According to r²SCAN, V$_{\mathrm{Mg}}$ (q = 0) (12-fold site) in Mg$_6$ZnIn$_2$ [P-62m, No. 189] (27-site supercell) has a mean outward relaxation of the nearest neighbours around the defect of -0.088 Å and a maximum host-atom displacement Δr$_{max}$ of 0.293 Å.
According to HSE06, In$_{\mathrm{As}}$ (q = 0) (site 1 of 5) in In$_2$Ga$_2$BAs$_5$ [Cm, No. 8] (50-site supercell) has a calculated widest DOS gap near the Fermi level E$_F$ of 0.458 eV, a calculated gap between the highest occupied and lowest unoccupied levels of 0.000 eV, a total spin moment m$_s$ of the cell of 0.000 μ_B and a largest single-site spin moment (m$_{max}$) of 0.000 μ_B.
According to PBEsol, YHfNi$_2$Al$_4$(010) [Amm2, No. 38] (10.1 Å slab) has an electronic DOS in a window of about ±0.2 eV centered on the Fermi energy of 0.517 states/eV per atom.
According to r²SCAN, the (0001) surface of CoNi2Al2 [R-3m] (9.7 Å film) has an electronic DOS in a window of about ±0.2 eV centered on the Fermi energy of 0.676 states/eV per atom, a spin polarization around the Fermi energy of -3.05 % and a largest single-site spin moment (m$_{max}$) of 1.274 μ_B.
According to LDA, LaNiGeN(100) [P4/nmm, No. 129] (3.8 Å slab) (remark: doubtful: it includes the strain energy of another functional's geometry) has a surface energy of 1.28 J/m^2.
At the PET-OMat-S (machine-learned potential) level, In3Al2N2P3 [R3m] shows a compression modulus of 83 GPa.
At the HSE06 level, the (100) surface of YAuO [P4/nmm] (7.6 Å film) shows an ionization energy of 3.99 eV.
According to r²SCAN, In substituting for Sn in TiSnTe4 [I-4] (1 in 5) has a substitution energy of 0.01 eV.
According to r²SCAN, FeCo$_3$Ni$_2$ [P3m1, No. 156] has a magnetization M of 1.60 μ_B/atom.
At the vdW-DF2 level, the (110) surface of MgZn3O4 [Cmcm] (11.0 Å film) shows a conduction band minimum below the vacuum level of 4.27 eV.
At the r²SCAN level, Ag$_{12}$In$_2$Sn [I4/m, No. 87] shows a formation energy of -0.02 eV/atom.
At the N12 level, AgO [P4$_2$/mmc, No. 131] shows a calculated band gap E$_g$ of 0.00 eV. Experiment gives AgO (monoclinic, P21/c) a band gap of 0.7 eV.
According to LDA (VWN), a (11-20) film of Ca$_2$AgAuAs$_2$ (approx. thickness 9 Å, Hg instead of the outermost Ag) has an electronic DOS in a window of about ±0.2 eV centered on the Fermi energy of 0.387 states/eV per atom.
According to HSE06, La$_4$Zn$_3$Ga(11-20) [R-3m, No. 166] (5.2 Å slab) has a work function of 2.85 eV.
According to r²SCAN+D3(BJ), the (010) surface of YBiO4 [C2/c] (5.5 Å film) has a conduction band minimum below the vacuum level of 5.51 eV.
According to SevenNet-0+D3(BJ) (machine-learned potential), Bi$_2$Sb$_4$SeTe$_8$ [C2/m, No. 12] has a V/N of 31.5 Å³/atom.
At the PBEsol level, Y$_3$MnAl$_3$SiGe [P-6, No. 174] shows an electronic DOS in a window of about ±0.4 eV centered on the Fermi energy of 0.517 states/eV per atom, a spin polarization around the Fermi energy of -45.75 %, a largest single-site spin moment (m$_{max}$) of 2.022 μ_B, a magnetocrystalline anisotropy energy E$_{MCA}$ (positive favors an easy axis) of -0.032 meV per atom, a volumetric magnetocrystalline anisotropy K$_{mc}$ (positive for easy axis, negative for easy plane) of -0.274 MJ/m³ and an orbital magnetic moment μ$_L$ of the most magnetic species of 0.042 μ_B.
According to r²SCAN, CuAuInAlTe$_4$ [I-4, No. 82] has a V/N of 30.1 Å³/atom.
At the PET-OMat-S+D3(BJ) (machine-learned potential) level, a sheet of ordered MoS$_{0.5}$SeTe$_{0.5}$ [Cm, No. 8] (layer number N = 1) shows a cleaving energy of 0.53 J/m^2.
At the PBEsol level, MgRuGa [Amm2, No. 38] shows a lowest zone-centre optic mode frequency (negative when imaginary) of 82.58 cm-1.
At the r²SCAN level, a neutral Ru vacancy in Ru2BiO6 [P-31m] (27-atom cell, from the pure elements) shows a formation enthalpy of 3.63 eV.
According to HISS, the (11-20) surface of CaZnAsH [R-3m] (10.2 Å film) has a calculated direct gap E$_g$,dir of 2.179 eV.
At the PBEsol level, half-Heusler ZrRuSb(110) (19.9 Å slab) shows an electronic DOS in a window of about ±0.2 eV centered on the Fermi energy of 1.203 states/eV per atom.
At the vdW-DF-cx level, La$_3$Rh$_2$In$_3$ [P-62m, No. 189] shows an electronic DOS in a window of about ±0.2 eV centered on the Fermi energy of 0.734 states/eV per atom.